DFT results

formula, space group, method, remark, calculated energy gap [eV], experiment
Bi3Sc4Sb, "P2/c, No. 13", HSE, -, 0.0, -
PtCoFe, "P63/mmc, No. 194", r²SCAN, -, 0.0, -
alpha-zirconium(IV) molybdate, -, HSE, -, 4.5, -
HgHI, "C2, No. 5", HSE, -, 2.7, -
CuBrCl, "Cmc21, No. 36", HSE, -, 2.4, -
Pb2O3 (dilead trioxide), "Pmn21, No. 31", HSE, -, 0.9, -
Ca2Ba2OSe2F2, "I4/mmm, No. 139", HSE, -, 4.2, -
C12H12AgN3O3S, "P-1, No. 2", r2SCAN+rVV10, -, 3.0, -
C20H36Cl2CuN12O8, "P-1, No. 2", HSE, -, 3.6, -
ErNaS2, "R-3m, No. 166", GW (G0W0 from r2SCAN), 4f levels left out, 4.1, -
ErCuTe2O6Cl, "P21/c, No. 14", HSE, 4f levels left out, 3.9, -
AgInMo2O8 (silver indium molybdate), "C2, No. 5", HSE, -, 0.2, "AgInMo2O8 (phase not stated): optical gap 2.25 eV (powder, nanostructure, hydrothermal nanosheets, from absorption edge, UV-vis diffuse reflectance)"
Cd2MgS3, "Cmc21, No. 36", HSE, -, 2.9, -
CrNaCs2Br6, "P-3m1, No. 164", r2SCAN+U+rVV10, -, 2.2, -
Bi5InCa2, "I4/mmm, No. 139", r2SCAN+rVV10, -, 0.0, -
NiCO3 (nickel(II) carbonate), "Pna21, No. 33", r2SCAN+U, -, 3.7, -